Simulation summary

According to r2SCAN meta-GGA, an O atom (bonded to 1 In and 3 Zn; 3.28 Å from the defect) at an O vacancy (charge +2; the missing O was bonded to 1 In, 1 Ga and 2 Zn; nearest metals In at 2.2 Å, Ga at 2.4 Å, Zn at 2.4 Å, Zn at 2.5 Å and In at 3.6 Å) in amorphous InGaZnO4 generated with a cooling rate of 270 K/ps (remark: not checked against measurements; a learned potential made the glass; without the cell's charged background, about 0.2 eV higher per unit of positive charge; with the core hole its sign may differ) has an initial-state O 1s core-level binding energy shift relative to the O average in the defect-free film of -0.11 eV and a change in the atom's initial-state O 1s binding energy on introducing the defect of 0.09 eV.